r2SCAN meta-GGA run on GeIr4La2Sb3 [P-4m2] finished: interband ε2 at 0.5 eV = 40, interband ε2 at 0.75 eV = 23, interband ε2 at 1 eV = 20, interband ε2 at 1.25 eV = 23, interband ε2 at 1.5 eV = 19, interband ε2 at 2 eV = 13
r2SCAN meta-GGA run on Au11GaSr [C2/m] finished: absolute value of the nuclear quadrupole coupling constant of gallium = 41.7 MHz, frequency of the uppermost Ga NQR line = 21.0 MHz
r2SCAN meta-GGA run on AgHfPdZr [P4mm] finished: orbital-resolved DOS at EF for Hf 5d (eV⁻¹ per Hf atom) = 0.57, orbital-resolved DOS at EF for Zr 4d (eV⁻¹ per Zr atom) = 0.69, orbital-resolved DOS at EF for Pd 4d (eV⁻¹ per Pd atom) = 0.091, orbital-resolved DOS at EF for Ag 4d (eV⁻¹ per Ag atom) = 0.026
r2SCAN meta-GGA run on Ba8In6O17 [C2/m] finished: stiffness matrix element C46 = -12.1 GPa
r2SCAN meta-GGA run on Ba3LaAg4 [Pm] finished: mean atomic volume = 33.9 Å³ per atom
r2SCAN+U run on Ni2O8SrV2 [R-3] finished: average spin moment per Ni atom including induced moments = 2 Bohr magnetons
r2SCAN shifted to the HSE06 gap run on NbO8RuSr4 [Cmmm] finished: calculated onset–gap separation (E_onset − E_gap) = 0.45 eV, lowest photon energy with direct absorption coefficient α_dir ≥ 10 μm⁻¹ = 2.03 eV, direct contribution to the absorption coefficient at 589 nm = 1.0 per μm, photovoltaic efficiency limit of a 0.5 μm film from direct optical transitions = 8.0 %
r2SCAN meta-GGA run on HfZrO4 [Cmmm] finished: electron DOS effective mass = 2.3 m0, conduction-band effective DOS at 300 K = 8.7e+19 cm^-3, energy of the next conduction band above the lowest one = 0.31 eV, hole effective mass = 2.0 m0, valence band DOS mass = 2.0 m0, Nv at 300 K = 7.1e+19 cm^-3